Computed values

D022 TaAl₃, (100)-oriented surface, 11.5 Å slab by PBEsol → surface energy 2.2 J/m2
PdAuSn₂ [P3̄m1], (101̄0)-oriented surface, 10.8 Å slab by PET-OMat-S (machine-learned potential) → surface energy 0.5 J/m2
SrGaAl₂As [P3m1], (112̄0)-oriented surface, 6.4 Å slab by SevenNet-l3i5 (machine-learned potential) → surface energy 0.5 J/m2
Si₃GeC₂ [Cc], (010)-oriented surface, 5.1 Å slab by PBE+D3 (remark: doubtful: it includes the strain energy of another functional's geometry) → surface energy 1.6 J/m2